First-principles data

With r2SCAN, we obtain for Ag on Cd's site in zinc-blende CdS [F-43m] a number of unpaired spins in charge state 0 of 1 and a number of unpaired spins in charge state -1 of 0.0.
With r2SCAN, we obtain for the point defect Li(Ga) in IGZO [R3m] a number of unpaired spins in charge state +1 of 1, a number of unpaired spins in charge state -1 of 1 and a number of unpaired spins in charge state -2 of 0.0.
Calculations on the point defect Ar(i) in t-zirconium oxide with r2SCAN (remark: the spin is unsure; a lower state may be missing) yield a number of unpaired spins in charge state +4 of 0.0, a number of unpaired spins in charge state +2 of 0.0, a number of unpaired spins in charge state 0 of 0.0, a number of unpaired spins in charge state -1 of 1 and an on-site magnetic moment of Ar in the -1 charge state, integrated over the PAW sphere of -0.02 Bohr magnetons.
Calculations on the point defect Ga(Y) in YAl3N4 [Cm] (chemically ordered alloy) with r2SCAN yield a number of unpaired spins in charge state +2 of 0.0, a number of unpaired spins in charge state +1 of 1 and a number of unpaired spins in charge state 0 of 0.0.
With r2SCAN+rVV10, we obtain for interstitial Pt in h-BN [P63/mmc] (remark: the spin is unsure; a lower state may be missing) a number of unpaired spins in charge state +1 of 1, a number of unpaired spins in charge state 0 of 0.0, a number of unpaired spins in charge state -2 of 0.0 and an on-site magnetic moment of Pt in the +1 charge state, integrated over the PAW sphere of 0.56 Bohr magnetons.
With r2SCAN, we obtain for the point defect W(i) in trigonal lithium metaniobate (remark: the spin is unsure; a lower state may be missing) a number of unpaired spins in charge state 0 of 0.0.
Calculations on the point defect Si(Mo) in 3R-molybdenum(IV) sulfide with r2SCAN+rVV10 (remark: the spin is unsure) yield a number of unpaired spins in charge state 0 of 2, a number of unpaired spins in charge state -1 of 1, a number of unpaired spins in charge state -2 of 0.0, an on-site magnetic moment of Si in the 0 charge state, integrated over the PAW sphere of 0.02 Bohr magnetons and an on-site magnetic moment of Si in the -1 charge state, integrated over the PAW sphere of 0.01 Bohr magnetons.
Calculations on the point defect B(O) in cubic scandium(III) oxide with r2SCAN yield a number of unpaired spins in charge state -3 of 0.0.
Calculations on Ca on Ga's site in zinc-blende GaAs [F-43m] with r2SCAN (remark: a lower state may be missing) yield a number of unpaired spins in charge state 0 of 1, a number of unpaired spins in charge state -1 of 0.0 and an on-site magnetic moment of Ca in the 0 charge state, integrated over the PAW sphere of 0.04 Bohr magnetons.
With r2SCAN, we obtain for the point defect Ag(Hf) in m-hafnium dioxide (remark: the spin is unsure) a number of unpaired spins in charge state +1 of 0.0, a number of unpaired spins in charge state 0 of 1, a number of unpaired spins in charge state -1 of 0.0, a number of unpaired spins in charge state -2 of 1, a number of unpaired spins in charge state -3 of 0.0 and an on-site magnetic moment of Ag in the 0 charge state, integrated over the PAW sphere of 0.31 Bohr magnetons.
With r2SCAN, we obtain for interstitial P in diamond-cubic Ge [Fd-3m] (remark: the spin is unsure; a lower state may be missing) a number of unpaired spins in charge state +1 of 0.0, a number of unpaired spins in charge state 0 of 1, a number of unpaired spins in charge state -1 of 0.0 and an on-site magnetic moment of P in the 0 charge state, integrated over the PAW sphere of 0.26 Bohr magnetons.
Calculations on the point defect Ni(i) in w-aluminium nitride with r2SCAN (remark: a lower state may be missing) yield a number of unpaired spins in charge state +2 of 2, a number of unpaired spins in charge state +1 of 1, a number of unpaired spins in charge state 0 of 0.0, a number of unpaired spins in charge state -2 of 0.0, an on-site magnetic moment of Ni in the +2 charge state, integrated over the PAW sphere of 1.37 Bohr magnetons and an on-site magnetic moment of Ni in the +1 charge state, integrated over the PAW sphere of 0.78 Bohr magnetons.
With r2SCAN+rVV10, we obtain for Pd on Ge's site in α-GeTe [R3m] (remark: the spin is unsure; a lower state may be missing) a number of unpaired spins in charge state -2 of 0.0.
With r2SCAN, we obtain for the point defect Be(B) in zinc-blende boron monophosphide [F-43m] a number of unpaired spins in charge state 0 of 1, a number of unpaired spins in charge state -1 of 0.0 and an on-site magnetic moment of Be in the 0 charge state, integrated over the PAW sphere of 0.04 Bohr magnetons.
Calculations on the point defect Ge(W) in tungstic oxide [P21/c] with r2SCAN yield a number of unpaired spins in charge state +3 of 1, a number of unpaired spins in charge state +2 of 0.0, a number of unpaired spins in charge state -2 of 0.0 and an on-site magnetic moment of Ge in the +3 charge state, integrated over the PAW sphere of -0.01 Bohr magnetons.
With r2SCAN+rVV10, we obtain for the point defect Pt(Cd) in cubic cadmium(II) telluride (remark: the spin is unsure) a number of unpaired spins in charge state 0 of 2, a number of unpaired spins in charge state -1 of 1, an on-site magnetic moment of Pt in the 0 charge state, integrated over the PAW sphere of 0.75 Bohr magnetons and an on-site magnetic moment of Pt in the -1 charge state, integrated over the PAW sphere of 0.44 Bohr magnetons.
Calculations on the point defect Ru(Sr) in cubic strontium titanium oxide with r2SCAN (remark: the spin is unsure) yield a number of unpaired spins in charge state +3 of 1, a number of unpaired spins in charge state +1 of 1, a number of unpaired spins in charge state 0 of 0.0, a number of unpaired spins in charge state -2 of 0.0, an on-site magnetic moment of Ru in the +3 charge state, integrated over the PAW sphere of 0.76 Bohr magnetons and an on-site magnetic moment of Ru in the +1 charge state, integrated over the PAW sphere of 0.88 Bohr magnetons.
With r2SCAN, we obtain for the point defect Bi(Pb) in lead zirconate titanate 50/50 [R3m] (Wyckoff 3a site, 9-fold coordinated by O, mean neighbour distance 2.77 Å) (remark: a lower state may be missing) a number of unpaired spins in charge state +3 of 0.0, a number of unpaired spins in charge state +1 of 0.0, a number of unpaired spins in charge state 0 of 1 and a number of unpaired spins in charge state -1 of 0.0.
With r2SCAN, we obtain for Hf on Al's site in zinc-blende AlAs [F-43m] a number of unpaired spins in charge state +1 of 0.0 and a number of unpaired spins in charge state 0 of 1.
With r2SCAN, we obtain for the point defect Ga(Si) in sinoite (disilicon dinitride oxide) a number of unpaired spins in charge state 0 of 1, a number of unpaired spins in charge state -1 of 0.0 and a number of unpaired spins in charge state -3 of 0.0.
Calculations on the point defect Bi(Sn) in inverse spinel dizinc stannate [P4122] with r2SCAN yield a number of unpaired spins in charge state +1 of 0.0, a number of unpaired spins in charge state 0 of 1, a number of unpaired spins in charge state -1 of 0.0 and an on-site magnetic moment of Bi in the 0 charge state, integrated over the PAW sphere of 0.12 Bohr magnetons.
With r2SCAN, we obtain for the point defect Al(Nb) in zeta-niobia a number of unpaired spins in charge state 0 of 0.0, a number of unpaired spins in charge state -1 of 1, a number of unpaired spins in charge state -2 of 0.0 and an on-site magnetic moment of Al in the -1 charge state, integrated over the PAW sphere of -0.01 Bohr magnetons.
With r2SCAN, we obtain for the point defect Mo(i) in YAG (yttrium aluminium garnet) (remark: the spin is unsure; a lower state may be missing) a number of unpaired spins in charge state 0 of 0.0, an on-site magnetic moment of Mo in the +5 charge state, integrated over the PAW sphere of 0.81 Bohr magnetons, an on-site magnetic moment of Mo in the +4 charge state, integrated over the PAW sphere of 1.56 Bohr magnetons, an on-site magnetic moment of Mo in the +3 charge state, integrated over the PAW sphere of 2.36 Bohr magnetons, an on-site magnetic moment of Mo in the +2 charge state, integrated over the PAW sphere of 1.56 Bohr magnetons and an on-site magnetic moment of Mo in the +1 charge state, integrated over the PAW sphere of 0.84 Bohr magnetons.
With r2SCAN, we obtain for the point defect Nb(C) in 4H-carborundum (Wyckoff 2a site, 4-fold coordinated by Si, mean neighbour distance 1.89 Å) (remark: the spin is unsure) a number of unpaired spins in charge state +2 of 1, a number of unpaired spins in charge state +1 of 0.0, a number of unpaired spins in charge state 0 of 1, a number of unpaired spins in charge state -1 of 0.0 and an on-site magnetic moment of Nb in the +2 charge state, integrated over the PAW sphere of 0.60 Bohr magnetons.